Simulation summary

At the DFT (r2SCAN) level, Se replacing O in rhombohedral YOF shows a Bader charge on Se for defect charge state q = -3 of -1.25 e and a Bader charge on Se for defect charge state q = -4 of -1.27 e.
At the r²SCAN+rVV10 level, Se on Te's site in BiSbTe3 in P2/m (an ordered alloy, on the 1e site with 2 Sb + 4 Bi neighbours at a mean 3.23 Å) shows a Bader charge on Se for defect charge state q = 0 of -0.83 e.